First-principles data

crystal	space group	case	functional	remark	result	experiment
In8SSe7	P3m1, No. 156	+1.5% shear strain between [11-20] and [0001]	PBE+D3(BJ)	-	calculated band gap 0.31 eV	-
MgO2Zn	P3m1, No. 156	-	r²SCAN	-	mean electron effective mass 0.32 m_e	-
CuSnO2	P4mm	-	rev-vdW-DF2	without LO-TO splitting	highest zone-center phonon frequency 521 cm-1	-
Pb2GeSe3	P-3m1	P-3m1 order with 17% unlike pairs	GGA-PBEsol	-	calculated band gap 0.00 eV	-
CuAu-ordered AsGa2P	-	-	LDA	-	calculated smallest direct gap 1.014 eV	GaP0.5As0.5 (alloy, F-43m): smallest direct gap 2.04 eV (polycrystal, 1e+17 carriers per cm³, 300 K, electroreflectance)
AgNaO	F-43m, No. 216	-	GGA-PBE	without LO-TO splitting	highest zone-center phonon frequency 224 cm-1	-
HfN2OTi	Cm, No. 8	+3.38% shear strain between [100] and [010]	r²SCAN	doubtful: the cells may differ in a second way, such as a distortion that only some of them made, so their differences needn't come from the stated change	hole mass (harmonic mean over directions) 0.891 m_e	-
IrO5W	Amm2, No. 38	-0.8% biaxial strain in the (001) plane	LDA	-	density of states within about 0.2 eV of the Fermi level 0.236 states/eV per atom	-
B2 ScCu	Pm-3m	-	LDA	-	density of states within about 0.2 eV of the Fermi level 0.659 states/eV per atom; mean Fermi velocity 4.946 10⁵ m/s; shear modulus (Hill average) 44.33 GPa; Young's modulus (Hill average) 116.8 GPa; elastic constant C11 150.6 GPa; elastic constant C12 84.40 GPa	-
Al2InP3	P3m1, No. 156	-	GFN1-xTB (tight binding)	-	elastic constant C44 27.35 GPa	-
Heusler FeCo2Ge	Fm-3m	-	GGA-PBEsol	-	volume 11.4 Å³/atom	-
PtS4Zr	P2/c, No. 13	-	PBE+D3(BJ)	-	energy relative to the P2/m order -10.41 meV/atom	-